Calculated properties

Compound, Space group, Case, Theory, Remark, γ_surf [J/m²]
CdCu2GeS3Te(010) slab, Cm, slab thickness = 7.9 Å, r²SCAN+SOC, doubtful: it includes the strain energy of another functional's geometry, 0.46